Computed values

| formula | symmetry | system | method | computed band-gap energy [eV] | observed |
|---|---|---|---|---|---|
| chalcopyrite AgAlTe₂ | - | - | DFT-HSE06 | 2.1 | band gap = 2.27 eV (chalcopyrite, 300 K) |
| hexagonal C₂GeSTi₄ | P6̄m2 | cell parameters taken from Hf₄GeC₂S | HSEsol | 0.0 | - |